First-principles data

1. a free-standing (111) film of 5 cation layers cut from cubic P-43m ZrO2, at -3% biaxial strain, bare, held to its symmetry: r²SCAN+rVV10 (remark: not checked against measurements; keeps its phase only while its symmetry is held) surface stress along the cell's 7.00 Å edge (positive if tensile) 5.73 N/m, surface stress perpendicular to the cell's 7.00 Å edge (positive if tensile) 5.72 N/m, magnitude of the shear surface stress along the cell's 7.00 Å edge 0.01 N/m